Calculated properties

fluorine-functionalized amorphous HfO2 at a coverage of 6.7 F/nm², reaction Mo(CO)6 → Mo(CO)5* + CO, 1.19 nm² supercell, gas pressure 10 Pa by transition-state theory on optB88-vdW//r2SCAN+rVV10 (remark: r2SCAN+rVV10 missed its lab check on sticking probabilities; includes a rearrangement of the surface; one patch of a glass that a learned potential made; the slab has a lower form) => common logarithm of the net per-site reaction rate in s⁻¹ at 150 °C, competition from other reactions ignored -6.5, common logarithm of the net per-site reaction rate in s⁻¹ at 250 °C, competition from other reactions ignored -5.4, common logarithm of the net per-site reaction rate in s⁻¹ at 350 °C, competition from other reactions ignored -4.6, common logarithm of the net per-site reaction rate in s⁻¹ at 450 °C, competition from other reactions ignored -4.0
bare Ru(0001), HfCl4 adsorbed on a full inhibitor layer of (dimethylamino)dimethyl(3,3,3-trifluoropropyl)silane (bound by SiMe2(C2H4CF3)(NMe2) → SiC7H15NF3* + ½ H2; 1.9 per nm²), less one molecule per cell,, 1.57 nm² cell by r2SCAN+rVV10 (remark: not checked against measurements) => non-dissociative adsorption energy (negative if bound) -3.20 eV
amorphous Al2O3 surface with an OH density of 7.2 nm⁻², reaction O-H* + InMe3 → O-InMe2* + CH4 (InMe3 = trimethylindium) at a full inhibitor layer of aniline (bound by aniline + OH* → C6H6N* + H2O; 4.5 per nm²), 1.11 nm² supercell, gas pressure 10 Pa by transition-state theory on HSE06-D3(BJ)//r2SCAN+rVV10 (remark: not checked against measurements; one patch of a glass that a learned potential made; the slab has a lower form; with estimated vibrations) => Arrhenius activation energy at 250 °C, relative to the adsorbed state 1.49 eV, log10(k/s⁻¹) from the adsorbed state at 250 °C -5.3, log kb (base 10, backward reaction, s⁻¹) at 250 °C 3.2, lg of the reactive collision probability at the surface at 250 °C -17.6
bare (100) face of TiN, reaction [C6H5N]H* + MoO2(acac)2 → [C6H5N]MoO2(acac)* + Hacac (MoO2(acac)2 = bis(acetylacetonato)dioxomolybdenum) at a full inhibitor layer of aniline (bound by aniline → C6H6N* + ½ H2; 4.5 per nm²), less one molecule per cell,, supercell area of 1.78 nm² by rev-vdW-DF2//r2SCAN+rVV10 (remark: not checked against measurements; its electronic state is in doubt; the top may be a constrained point on the way into the layer) => TS energy relative to separated reactants -0.15 eV